rev-vdW-DF2//r2SCAN+rVV10 run on hydroxylated α-cristobalite SiO2(101) with 4.9 single silanols per nm², reaction O-H* + SbCl3 → O-SbCl2* + HCl (first ligand exchange), A = 1.63 nm² per surface cell (remark: not checked against measurements) finished: adsorption energy before reaction (negative if bound) = -0.60 eV, reaction energy ΔE, separated reactants → separated products = 0.27 eV, E(separated products, best site found) − E(separated reactants) = 0.04 eV, energy change from separated reactants to products still adsorbed on the surface = -0.05 eV, energy of desorption of the gaseous product = 0.32 eV